DFT results

At the DFT-r2SCAN level, Zr2NbPt (P4/mmm) shows a width of the hyperbolic region of 0.00 eV and an average imaginary part of the interband relative permittivity (800–2500 nm) of 51.